First-principles data

Formula & System & Functional & Remark & Core-level O 1s binding-energy shift (relative to its element's mean in the defect-free film) [eV] \\
\hline
amorphous InGaZnO4 (cooled at 270 K/ps) & O atom (of a hydroxyl; neighbours Zn at 1.97 Å (which has 4 O), In at 2.29 Å (6 O), In at 2.50 Å (6 O); H at 0.987 Å; 0.99 Å from the defect) at interstitial H (charge -1; as a hydroxyl; nearest metals Zn at 2.2 Å, Zn at 2.3 Å, In at 2.5 Å, In at 2.6 Å and In at 2.7 Å) & r²SCAN ΔSCF & a learned potential made the glass; metals trap two of the electrons, and in HSE06 such forms are almost never as stable as charge +1; includes a lasting rearrangement of the glass; without the cell's charged background, about 0.2 eV higher per unit of positive charge & 1.08 \\